## tetragonal Cu2 Gd1 Ge2 (I4/mmm)
PBEsol results
remark: without LO-TO splitting
highest phonon wavenumber at q = 0 (without LO–TO splitting): 266 cm-1

## Sc5GeS4 (I4/m), (001) surface, 10.4 Å film
r2SCAN-L results
remark: doubtful: it includes the strain energy of another functional's geometry
specific surface energy: 0.66 J/m^2

## Mg3V2O8 (Cmce), Nb substituting for V, 1 in 4
HSE03 results
calculated max. energy gap near E_F: 4.749 eV
calculated E_gap (HOMO-LUMO): 4.749 eV
measured: undoped Mg3V2O8 (Cmce): optical gap 3.85 eV (fundamental absorption boundary, optical absorption)

## tistarite (Ti₂O₃), aluminum substitutional on titanium, 1 in 16
HSE06 results
remark: doubtful: a missing or small moment may come from starting with too little spin, or none
substitution energy: 0.87 eV